Simulation summary

1. tetragonal Rh4CoNi4 in I4/mmm, (100) surface plane, 7.6-Å-thick slab: GGA-PBEsol (remark: doubtful) net magnetic moment μ 0.74 Bohr magnetons per atom